Computed values

Q: What does HSE06 on r2SCAN+rVV10 geometries give for La-doped ferroelectric ZrO$_{2}$ (Pca21, 6.25% cation substitution, 1.56% of O sites vacant for charge compensation) with dopants filling adjacent (001) cation planes one after another (stress-free conditions, Zr$_{30}$La$_{2}$O$_{63}$ computational cell, 32 formula units reversing polarization by the lowest-barrier unconstrained path located) (remark: not checked against measurements)?
A: The ΔE$_{sw}$ (switching barrier) is 12.5 meV per formula unit.

Q: What does HSE06 on r2SCAN+rVV10 geometries give for polar Pca2₁ HfO$_{2}$ containing Sr on 3.12% of cation sites together with compensating O-site vacancies on 1.56% of O sites (Hf$_{31}$SrO$_{63}$ SQS (one configuration), (111) film strained biaxially by 0%, collective polarization reversal, o-t-o path) (remark: not checked against measurements; the tetragonal structure is distorted)?
A: The ΔE$_{sw}$ (switching barrier) is 63.7 meV per formula unit.

Q: What does DFT (LDA) give for polar orthorhombic (Pca21) HfO2 with Gd on 3.12% of the cation sites and Nb on 3.12% of the cation sites (stress-free, one quasi-random Hf30GdNbO64 cell, uniform polarization reversal through the tetragonal structure) (remark: not checked against measurements)?
A: The ΔE$_{sw}$ (switching barrier) is 69.4 meV per formula unit, the energy difference between the reversed and initial states at fixed dopant positions is -1.9 meV per formula unit and the spontaneous polarization P$_{s}$ (half the switched charge along c) is 56.7 μC cm⁻².

Q: What does HSE06 on r2SCAN+rVV10 geometries give for polar orthorhombic (Pca21) HfO2 with Ce on 6.25% of the cation sites ((001) film at -1% biaxial strain, one quasi-random Hf30Ce2O64 cell, uniform polarization reversal with oxygen crossing the cation planes, through Pbcm) (remark: not checked against measurements)?
A: The ΔE$_{sw}$ (switching barrier) is 182.0 meV per formula unit.

Task: estimate the DFT (LDA) result for cation-codoped polar orthorhombic ZrO$_{2}$ containing Ca (3.12% of cation sites) and Ta (6.25% of cation sites) (zero stress, single Zr$_{29}$Ta$_{2}$CaO$_{64}$ SQS, lowest-energy unconstrained switching path found, 32 f.u. reversed) (remark: not checked against measurements).
Answer: ΔE$_{sw}$ (switching barrier) 29.9 meV per formula unit

Q: What does DFT-PBEsol give for wurtzite Al$_{0.75}$Sc$_{0.25}$N with oxygen substituted on 6.25% of anion sites and a compensating cation-vacancy concentration of 2.08% of cation sites (zero stress, single Al$_{35}$Sc$_{12}$N$_{45}$O$_{3}$ SQS, lowest-energy unconstrained switching path found, 48 f.u. reversed) (remark: not checked against measurements)?
A: The ΔE$_{sw}$ (switching barrier) is 67.5 meV per formula unit.

Q: What does r2SCAN+rVV10 give for wurtzite AlN with La on 8.33% of the cation sites, with the dopants filling adjacent basal planes in turn (stress-free, Al44La4N48 cell, uniform polarization reversal through the layered hexagonal structure) (remark: not checked against measurements)?
A: The ΔE$_{sw}$ (switching barrier) is 307.9 meV per formula unit, the energy difference between the reversed and initial states at fixed dopant positions is 0.0 meV per formula unit and the spontaneous polarization P$_{s}$ (half the switched charge along c) is 127.5 μC cm⁻².

Task: estimate the DFT (LDA) result for polar Pca2₁ Hf$_{0.5}$Zr$_{0.5}$O$_{2}$ containing Al on 6.25% of cation sites together with compensating O-site vacancies on 1.56% of O sites ((001)-oriented film at 0% epitaxial strain, biaxial, one Hf$_{15}$Zr$_{15}$Al$_{2}$O$_{63}$ special quasirandom structure, uniform switching through the Pbcm phase, oxygen ions passing through the cation planes) (remark: not checked against measurements).
Answer: ΔE$_{sw}$ (switching barrier) 139.8 meV per formula unit, energy difference between the reversed and initial states at fixed dopant positions 11.7 meV per formula unit and spontaneous polarization P$_{s}$ (half the switched charge along c) 71.0 μC cm⁻²

Q: What does HSE06 on r2SCAN+rVV10 geometries give for polar orthorhombic (Pca21) ZrO$_{2}$ with Ge on 6.25% of the cation sites ((001)-oriented film at -1% epitaxial strain, biaxial, one Zr$_{30}$Ge$_{2}$O$_{64}$ special quasirandom structure, uniform switching through the Pbcm phase, oxygen ions passing through the cation planes) (remark: not checked against measurements)?
A: The ΔE$_{sw}$ (switching barrier) is 175.3 meV per formula unit.

Q: What does DFT (LDA) give for polar Pca2₁ ZrO$_{2}$ containing Sc on 6.25% of cation sites together with compensating O-site vacancies on 1.56% of O sites (ε = -2% (biaxial), (111) film, Zr$_{30}$Sc$_{2}$O$_{63}$ SQS supercell, uniform P reversal, spacer and polar layers trading places) (remark: not checked against measurements)?
A: The ΔE$_{sw}$ (switching barrier) is 35.3 meV per formula unit, the energy difference between the reversed and initial states at fixed dopant positions is 20.0 meV per formula unit and the spontaneous polarization P$_{s}$ (half the switched charge along c) is 56.7 μC cm⁻².

Task: estimate the r2SCAN+rVV10 result for polar orthorhombic (Pca21) HfO2 with Gd on 12.5% of the cation sites and Nb on 12.5% of the cation sites (stress-free, one quasi-random Hf24Gd4Nb4O64 cell, lowest unconstrained path found for polarization reversal in 32 formula units) (remark: not checked against measurements).
Answer: ΔE$_{sw}$ (switching barrier) 28.1 meV per formula unit

Q: What does r2SCAN+rVV10 give for HfO$_{2}$ in the polar orthorhombic Pca2_1 phase ((101)-oriented layer strained biaxially by 0%, whole-crystal polarization flip by way of the tetragonal polymorph) (remark: not checked against measurements)?
A: The ΔE$_{sw}$ (switching barrier) is 87.5 meV per formula unit, the spontaneous polarization P$_{s}$ (half the switched charge along c) is 54.0 μC cm⁻² and the projection of the spontaneous electric polarisation onto the film normal is 38.8 μC cm⁻².